First-principles data

Ni$_{5}$Al$_{2}$ (R$\bar{3}$m, no. 166) by SevenNet-0 (machine-learned potential) -> lowest optical phonon at the zone centre (negative if imaginary) 114.6 cm⁻¹
HfZrTi$_{2}$Si$_{2}$ (Cm, no. 8) by HSE03 -> volume 17.2 Å³/atom